Simulation summary

Crystal  Space group  System  Theory  Remark  Ti displacement from the ideal lattice site [Å]
wurtzite AlN  P6₃mc  titanium dopant on an aluminum site (Ti_{Al}), defect charge of +1  DFT (r2SCAN)  -  0.05
c-BAs  -  titanium dopant on a boron site (Ti_{B}), neutral charge state, 1 unpaired electron, off-site Ti, resembling a vacancy–interstitial pair  DFT (r2SCAN)  rough, as its electronic state depends on the k-points  1.94
rutile SnO₂  P4₂/mnm  titanium dopant on a tin site (Ti_{Sn}), electrically neutral  DFT (r2SCAN)  -  0.00
zinc-blende GaP  F4̄3m  titanium dopant on a gallium site (Ti_{Ga}), defect charge of +1  DFT (r2SCAN)  -  0.00
cubic diamond (C)  -  substitutional titanium (Ti_{C}), electrically neutral  DFT (r2SCAN)  -  0.48
zinc-blende InAs  F4̄3m  titanium dopant on an indium site (Ti_{In}), defect charge of +1  DFT (r2SCAN)  -  0.00